{"formula": "wurtzite gallium(III) nitride", "sg": "P6₃mc", "case": "nitrogen–scandium defect pair (Nᵢ–Sc_Ga), charge +2, spin 1/2, about Cs symmetry, nucleus: Sc with 6 N at 2.02 to 2.40 Å, part of the defect, 2.36 Å from the atom with the most spin", "xc": "DD-PBE0 on HSE06 geometries", "remark": "transition-metal guests' couplings missed their lab check", "isotropic ⁴⁵Sc hyperfine coupling constant A_iso [MHz]": -14.3, "axial anisotropic part b of the scandium-45 hyperfine tensor (A∥ = a + 2b) [MHz]": 1.34}